Calculated properties

With PBEsol, we obtain for In2GaBSbP3 [Pmm2, orthorhombic] a V/N of 22.0 Å^3/atom.

With r2SCAN, we obtain for MgZr2Al [I4/mmm, tetragonal] a V/N of 20.5 Å^3/atom.

Calculations on NaCl-type MgSe with PBEsol+D3 yield a V/N of 20.2 Å^3/atom.

Calculations on Mg2CdO3 [P-3m1, trigonal] (under 4 GPa) with vdW-DF3-opt1 yield a V/N of 10.3 Å^3/atom.